Computed values

Compound & Symmetry & Case & Functional & Result \\
\hline
cubic BiKO$_3$ & Pn-3, no. 201 & - & the study of doping limits (r2SCAN, against HSE06's band edges) & E$_C$ − E$_F$ at the n-type doping limit -1.36 eV; E$_F$ − E$_V$ at the p-type doping limit 1.89 eV \\
tetragonal FeMoTa$_4$ & P4/mmm, no. 123 & (103) slab & DFT-r2SCAN & work function φ 4.69 eV \\
monoclinic GdK$_3$Br$_6$ & P2$_1$/c, no. 14 & - & r2SCAN+U ΔSCF, scaled to measurement & estimated lowest 4f→5d absorption energy of Ce³⁺ 3.52 eV \\
triclinic ordered TiGe$_{0.25}$Si$_{1.75}$ & P-1, no. 2 & - & DFT-r2SCAN & E$_{surf}$ for the lowest-energy termination of the most easily formed face 1.31 J/m²; work function ϕ of the energetically favoured termination of the easiest-to-form crystal face 4.17 eV; proportion of silicon on the lowest-energy crystal face as viewed from above 2 % \\
orthorhombic ZnCsPH$_4$Br$_4$ & Pnma, no. 62 & - & DFT-r2SCAN & D$_{calc}$ 3.36 g/cc; E$_{coh}$ 2.64 eV per atom \\
Mo3Sb2O14 & P-1 & - & DFT-r2SCAN & modulus of rigidity 57 GPa; elastic modulus (E) 126 GPa \\
orthorhombic WIrTe$_4$ & Pmn2$_1$, no. 31 & - & r2SCAN+rVV10 & volume per atom 26.3 A^3/atom \\
RbGa3Te4 & Pbam & - & DFT-HSE06 & calculated smallest valence-to-conduction band separation at the same k-point 1.46 eV \\